Computed values

| formula | case | functional | remark | ³⁵Cl quadrupole coupling constant [MHz] | spin density integrated over the atom's Voronoi cell [electrons] |
|---|---|---|---|---|---|
| gallium arsenide | Cl_As defect, charge +1, spin 1/2, about C3v symmetry, nucleus: Cl with 3 Ga at 2.58 to 2.60 Å, part of the defect, 3.04 Å from the atom with the most spin | DD-PBE0 on HSE06 geometries | this charge is never the stable one | 21.5 | 0.071 |